DFT results

compound  symmetry  case  theory  remark  result
GaN(0001) with OH on three of every four top Ga atoms and H2O on the fourth, with adsorbed N2H4  -  non-dissociative adsorption, θ = 0.95 nm⁻²  r2SCAN+rVV10  the slab has an unscreened polarization field; the surface is metastable, as it has a lower form; at best metastable, as a reacted form is lower in r2SCAN+rVV10  slab deformation energy 0.43 eV; ΔE_def of the adsorbate 0.05 eV; adsorbate-surface interaction energy relative to the deformed fragments -1.33 eV; non-local van der Waals contribution to the adsorption energy -0.18 eV; zero-point vibrational energy difference upon adsorption 0.09 eV; highest-frequency harmonic mode of the adsorbate 3545 cm-1
amorphous Ga-Zn oxide (Ga:Zn = 2:1)  -  O atom (bonded to 2 Ga and 2 Zn; 3.73 Å from the defect) at interstitial H (charge -1; as H on metal; nearest metals Ga at 1.6 Å, Ga at 3.3 Å, Ga at 3.4 Å, Ga at 3.5 Å and Ga at 3.5 Å)  HSE06 on r2SCAN geometries  such values missed their lab check; a learned potential made the glass; usually not the lowest form at this charge; the sign means little, as η is near 1  nuclear quadrupole coupling constant C_Q of ¹⁷O -4.00 MHz
CH2C(O)CHC(CH)O adsorbed on the Al/Ru termination of RuAl(110)  -  -  r2SCAN+rVV10//rev-vdW-DF2  the same calculation in rev-vdW-DF2 missed its lab check; the slab's lower magnetic state isn't used  energy of formation from CH4(g), H2O(g) and H2(g) 5.33 eV
gaseous Ge(Me-amd)2  -  name: bis(N,N'-dimethylacetamidinato)germanium  PBE0-D3(BJ)//ωB97X-D3(BJ)  not checked against measurements; the ion is at best metastable  electron affinity (adiabatic, anion rearranged) -0.76 eV; VDE of the anion after isomerisation 0.51 eV
monoclinic ZrO2  P21/c, #14  complex formed by an O self-interstitial and Nb on the Zr site, charge 0, spin 1/2, about C1 symmetry, nucleus: O with 3 Zr at 2.04 to 2.18 Å, 2.56 Å from the atom with the most spin  HSE06  this charge is never the stable one  ¹⁷O principal hyperfine coupling constant (smallest in magnitude) -2.05 MHz; principal component of A(¹⁷O) with the second-largest magnitude -2.11 MHz; ¹⁷O A-tensor eigenvalue of largest magnitude -17.6 MHz; core contribution to the ¹⁷O Fermi contact term 4.11 MHz
normal Si–O bond near the interface of SiO2 on Si0.5Ge0.5(001) with its lattice strained to that of Si  -  0.8 Å into the amorphous SiO2 from interface 1, total charge 0, reaction: among the atoms of Si-O + H2O, a step that breaks O-H and forms Si-O, Si-O and O-H  r2SCAN+rVV10  one path at one site in one model; a more direct path may be much lower; not checked against measurements  energy barrier from the initial state to the transition state 2.16 eV; reverse activation energy 0.83 eV
the reaction BHOC(CH3)(CHC(CH3)(O))* → BOC(CH3)(CHC(CH3)(O))* + H* on Rh(100)  -  -  harmonic transition-state theory on optB88-vdW//rev-vdW-DF2  the same calculation in rev-vdW-DF2 missed its lab check on barriers  log10 of the reverse rate constant in s⁻¹ at 300 °C, per site at unit coverages 5.0
O vacancy with 2 added H atoms near the amorphous Al2O3/amorphous SiO2 interface  -  in the amorphous SiO2, 0.5 Å away from interface 1  HISS  one site in one model; includes a wider rearrangement of the stack; the same calculation in HSE06 missed its lab check  ε(+2/0) − E_VBM, a-Al2O3 3.41 eV
beta-Ga2O3  C2/m, #12  complex formed by an O vacancy and Be on the Ga site, charge -1, on the O site with 3 Ga at 1.84 to 1.94 Å and the Ga site with 6 O at 1.94 to 2.07 Å, atom: Ga with 3 O at 1.90 to 1.95 Å and 1 Ga at 2.43 Å, 1.6 Å from the defect  HSE06 ΔSCF on r2SCAN geometries  such values missed their lab check, which had only other elements  Ga 2p core-level shift relative to the same site in the perfect crystal -0.82 eV; ΔEB(Ga 2p) relative to the perfect-crystal Ga site average -0.77 eV
adsorbate-free Cu(100)  -  C atom (bonded to 3 H and N; one of 2 alike) of intact adsorbed SiMe3(NMe2), surface coverage 0.99 nm⁻²  PBEsol ΔSCF on r2SCAN+rVV10 geometries  not checked against measurements  core-level C 1s binding-energy shift (relative to C bonded to 3 H and N in gaseous SiMe3(NMe2), after adding the adsorbate-free surface's work function) -0.86 eV
diamond cubic Si  Fd-3m, #227  complex formed by a Ni interstitial and a substitutional S atom, charge +1, spin 1/2, about C1 symmetry, nucleus: Si with 4 Si at 2.34 to 2.36 Å, 7.01 Å from the atom with the most spin  r2SCAN on HSE06 geometries  -  local spin population from Voronoi analysis 0.010 electrons
rutile (TiO2)  -  complex formed by Mg on the Ti site and Al on the Ti site, charge 0, spin 1/2, about C1 symmetry, nucleus: O with 1 O at 1.33 Å, 1 Al at 2.04 Å and 1 Ti at 2.23 Å, with the most spin  DD-PBE0 on HSE06 geometries  a lower, rearranged state exists  ¹⁷O Fermi contact term -32.9 MHz; anisotropic part b of the ¹⁷O hyperfine interaction (A∥ = a_iso + 2b) -80.7 MHz; nuclear quadrupole coupling constant of ¹⁷O -14.2 MHz; local spin population from Voronoi analysis 0.460 electrons
HfZrO4  Pc  Si on Hf's site next to W on Hf's site, polar orthorhombic phase, Hf and Zr in alternate (001) planes, charge -1, spin 3/2, about C1 symmetry, nucleus: Hf with 7 O at 2.04 to 2.31 Å, 3.44 Å from the atom with the most spin  r2SCAN on HSE06 geometries  hardly checked against measurements for such a metal; the isotropic part lacks core polarization  Hf-177 isotropic HFCC 4.84 MHz; dipolar ¹⁷⁷Hf hyperfine coupling constant T (A∥ = a_iso + 2T) 0.18 MHz
amorphous In-Zn oxide (In:Zn = 2:1)  -  O atom (bonded to 3 In; 3.84 Å from the defect) at interstitial H (charge -1; as a hydroxyl; nearest metals Zn at 2.4 Å, Zn at 2.5 Å, Zn at 2.5 Å, Zn at 2.6 Å and In at 3.0 Å)  r2SCAN  not checked against measurements; a learned potential made the glass; it may ionize in a larger cell; metals trap two of the electrons, and in HSE06 such forms are almost never as stable as charge +1; without the cell's charged background, about 0.2 eV higher per unit of positive charge; with the core hole its sign may differ  initial-state contribution to the O 1s binding energy shift from the average over O atoms in the defect-free film -0.18 eV; O 1s binding energy shift without final-state effects, relative to the same atom in the absence of the defect 0.05 eV
solid Pt(C8H8NO)2 (C8H8NO has SMILES CC([O-])=Cc1ccccn1)  -  hypothetical molecular crystal, P21/c, primitive cell containing 2 f.u., structure prototype: the Pd analog  rev-vdW-DF2  this method missed its lab check on differences between like compounds; probably too high, as the crystal has no thermal expansion or disorder  entropy change on sublimation at 298 K and 1 bar 247 J/(mol K)
alpha-Al2O3  R-3c  In on Al's site, net spin 1 μB at charge -1 and 0 μB at charge -2  HISS  one charge is never the lowest (negative U)  generalised configuration coordinate offset ΔQ between the -1 and -2 charge states 2.51 amu^½ Å; largest atom displacement on changing charge state, -1/-2 0.19 Å
adsorbate-free InAs(110)  -  reaction ZnEt2 → ZnEt* + Et* (dissociative adsorption), surface cell area 1.57 nm²  rev-vdW-DF2//r2SCAN+rVV10  r2SCAN+rVV10 missed its lab check on barriers  forward reaction barrier from the adsorbed state 0.37 eV; transition-state energy relative to the separated reactants -0.32 eV; reverse activation energy 0.64 eV; overall energy barrier (largest rise from any state to a later one) 0.37 eV
Ge–Ge bond oxidation by H2O2 in water (Ge(GeH3)(SiH3)(OH)-GeH3 cluster model of SiGe)  -  3 extra explicit waters, c(etchant) = 1 mol/L, oxidation in one step  ωB97M-V/C-PCM//B3LYP-D4  this method missed its lab check  ΔGRC relative to isolated reactants (T = 25 °C) 27.6 kJ mol⁻¹; ΔGTS relative to separated reactants, 2 Ge-O bond formations, Ge-Ge scission and O-O scission, 25 °C 153.5 kJ mol⁻¹; relative Gibbs energy of the post-reaction complex (25 °C, separated reactants as zero) -338.0 kJ mol⁻¹
Ru  P63/mmc, #194  freestanding (0001) thin film (t = 2.99 nm), slab of 14 atomic layers, ordered F adlayer (7.9 atoms/nm²) on the top surface, 300 K, transport along [1-100]  PBEsol on rescaled r2SCAN geometries  not checked against measurements  ballistic Landauer conductance per unit width at μ − EF = -0.2 eV 51.3 G₀/nm; ballistic Landauer conductance per unit width at μ − EF = -0.1 eV 51.8 G₀/nm; ballistic Landauer conductance per unit width at μ − EF = +0.1 eV 53.6 G₀/nm; ballistic Landauer conductance per unit width at μ − EF = +0.2 eV 53.6 G₀/nm
NbOI2-type monolayer of TaOClBr (Cl above, Br below)  -  relaxed from a polar initial structure  r2SCAN+rVV10  not checked against measurements; it has no polar well  Ta-O distance for Ta with 6 neighbors 1.92 Å; shortest Ta–Cl bond length for 6-coordinate Ta 2.45 Å; longest Ta-Cl distance for 6-coordinate Ta 2.54 Å; shortest Ta–Br bond length for 6-coordinate Ta 2.57 Å; longest Ta-Br distance for 6-coordinate Ta 2.65 Å
third saddle point on the path by which water, aided by NH3, cleaves the Si–N bond of the silicon nitride model compound Si(NHSiH3)(NH2)2-NH2 in aqueous solution  -  3 further explicit waters, etchant at 1 mol/L, associative path; at this point: Si-N breaks  B3LYP-D4/C-PCM  -  Si–N(leaving group) distance 2.577 Å; magnitude of the imaginary frequency ν‡ 114 cm-1
wurtzite AlN  P63mc  Zn on Al's site, charge +1, spin 1, about Cs symmetry, nucleus: Zn with 4 N at 1.92 to 2.15 Å, part of the defect, 2.12 Å from the atom with the most spin  r2SCAN on HSE06 geometries  -  ⁶⁷Zn quadrupolar coupling constant CQ -39.4 MHz; local spin population from Voronoi analysis 0.113 electrons
Ir(CH3C(O)CHC(CH2)O)(acac)2 adsorbed on Ir(100)  -  acac: acetylacetonate  rev-vdW-DF2  -  minimum Ir(ads)-Ir(surf) bond distance 2.56 Å; shortest C–Ir bond length between adsorbate and surface 2.14 Å; shortest O–Ir bond length between adsorbate and surface 2.08 Å; length of the longest C-C bond within the adsorbed species 1.52 Å; longest iridium-oxygen bond length in the adsorbate 2.01 Å; longest carbon-oxygen bond length in the adsorbate 1.42 Å
reaction SiH3N(CH3)2* → N(CH3)2* + SiH3* on Si-terminated PtSi(011) (axes b < a < c) precovered with 3.8 PF3 per nm²  -  1.58 nm² surface supercell  r2SCAN+rVV10//rev-vdW-DF2  the same calculation in rev-vdW-DF2 missed its lab check on clean surfaces' barriers; the barrier may be far too high, as the path may not begin at the reactant's lowest pose; counts from the reactant's rearranged layer; the top may be too high, as its layer is in a higher form than the reactant's  transition-state energy relative to that on the clean surface, both referenced to the gas phase 0.55 eV
bare Pt(111)  -  recoil ejection of Pt from the surface, kick along the outward normal to the Pt atom, which has 9 Pt-Pt bonds to the surface and is outermost, 0.80 nm² cell at 0 K  RPBE on r2SCAN geometries  the same calculation in r2SCAN missed its lab check on differences between elements' cohesive energies  neutral Pt removal energy at frozen geometry 5.87 eV
VSi2  P6222, #180  O diffusing interstitially, along [001], the slowest diffusion direction  r2SCAN + harmonic transition-state theory  not checked against measurements; a lower path may have been missed  log10 of the diffusion coefficient in m²/s at 100 °C -16.7; log10 of the diffusion coefficient in m²/s at 400 °C -12.2; log10 of the diffusion coefficient in m²/s at 800 °C -10.1; apparent activation energy of the diffusion coefficient at 400 °C 0.75 eV; common logarithm of the diffusion frequency factor D₀ in m²/s at 400 °C -6.6
interstitial H atom close to the interface between Al2O3 and 4H-SiC(0001)  -  depth 0.4 Å in the amorphous Al2O3 from interface 2 with the C-face (000-1) 4H-SiC, bonds to 1 C when charged +1, to 1 C when charged -1  HSE06  one site in one model; includes a wider rearrangement of the stack; this method missed its lab check  ε(+1/-1) − E_VBM, 4H-SiC 0.50 eV; E_CBM − ε(+1/-1) in 4H-SiC 2.64 eV; ε(+1/-1) − E_VBM, a-Al2O3 2.91 eV; separation between the amorphous Al2O3 conduction-band edge and the +1/-1 trap level, EC − Et 2.53 eV
reaction Ni(CH3CH(CH2)NCHCHNCH(CH3)CH3)(iPr-dad)* → Ni(iPr-dad)* + CH3CH(CH2)NCHCHNCH(CH3)CH3* on Al-terminated NiAl(100)  -  iPr-dad: 1,4-diisopropyl-1,4-diazabutadiene  RPBE//rev-vdW-DF2  the saddle has no imaginary mode on a rigid slab; DFT didn't follow the whole path  barrier height from the adsorbed reactant to the transition state 0.85 eV
amorphous mixed oxide of indium, gallium and zinc in the atomic proportions 2:1:3  -  Zn atom (neighbours O at 1.98, 2.02, 2.05 and 2.36 Å; H at 1.72 Å; nearest metal Zn at 2.93 Å; 1.72 Å from the defect) at two interstitial H from a split H2 (charge 0; as one H on metal and a hydroxyl; the metals nearest to either H are Zn at 1.7 Å, Zn at 1.8 Å, Zn at 2.2 Å, In at 2.6 Å and In at 2.8 Å)  r2SCAN  such values missed their lab check; a learned potential made the glass  ⁶⁷Zn quadrupole coupling C_Q (eQV_zz/h) -7.2 MHz; asymmetry parameter η of the electric field gradient tensor 0.46
amorphous HfO2 with 6.7 F per nm²  -  C atom (bonded to 2 H, O and C) of intact adsorbed EtOH, coverage 0.84 per nm²  r2SCAN ΔSCF on r2SCAN+rVV10 geometries  not checked against measurements; one small patch, and a learned potential made the glass; the surface is metastable, as it has a lower form; a bond of the surface opens  C 1s XPS binding-energy shift from gaseous ethanol C bonded to 2 H, O and C 0.22 eV; initial-state part of the C 1s shift (relative to C bonded to 2 H, O and C in gaseous EtOH) 1.32 eV; final-state (screening) part of the C 1s shift (relative to C bonded to 2 H, O and C in gaseous EtOH) -1.10 eV
gas-phase dissociation NbF4(NEtMe) → NbF4 + NEtMe  -  -  PBE0-D3(BJ)//ωB97X-D3(BJ)  not checked against measurements  BDE at 0 K 2.97 eV
chlorine substituting for oxygen in amorphous indium gallium zinc oxide (In:Ga:Zn = 1:1:4)  -  EF at the CBM, chemical potentials referenced to ½Cl2 and ½O2  DD-PBE0  a learned potential made the glass; not checked against measurements  root-mean-square deviation of the formation energy from its site average, charge +1 0.76 eV